1. SnTa2O6 in P-31m, trigonal: r2SCAN+rVV10 conduction-band density of states effective mass 3.85 m₀, m*_e along the lightest axis 0.86 m₀, effective electron mass m_n* in the direction of largest mass 1.27 m₀, energy separation to the next conduction band at the CBM 0.77 eV, DOS effective mass m_d* for holes 0.64 m₀, hole effective mass in the lightest direction 0.57 m₀
2. LiPdAuZn in F-43m, cubic: DFT-r2SCAN mass density 11.00 g/cc, formation energy with respect to competing phases 61 meV atom⁻¹, cohesive energy (E_coh) 3.15 eV/atom, total DOS at the Fermi energy 0.31 per eV per atom
3. Ge2Se3Cl2 in Imm2, orthorhombic: r2SCAN+D4 cell volume per atom 28.1 A^3/atom
4. TlEr2In3O9 in P63cm, temperature: 300: Boltzmann equation in PET-OMat, on a structure that the potential relaxed and DFT didn't coherence fraction κ_C/κ_L at 300 K (MLIP, BTE) 15 %, fraction of the scattering of heat-carrying phonons arising from four-phonon (4ph) processes at 300 K in a Boltzmann transport calculation with a machine learning interatomic potential (MLIP) 11 %, thermal-conductivity-weighted median phonon mean free path at 300 K from the BTE with a machine-learning interatomic potential 15.3 nm